Calculated properties

| Compound | Symmetry | Case | Theory | Remark | Result |
|---|---|---|---|---|---|
| V2Pd | P4/nmm, tetragonal | (100) face, 5.9 Å thick layer | DFT-LDA | - | density of states within about 0.2 eV of the Fermi level 1.286 states/eV per atom; spin polarisation near the Fermi level 27.21 %; largest spin moment on one atom 1.997 μB |
| Sr5Au2O8 | I4/mmm, tetragonal | - | HSE06 hybrid DFT | doubtful: two programs disagree under PBEsol | energy of formation -2.01 eV/atom |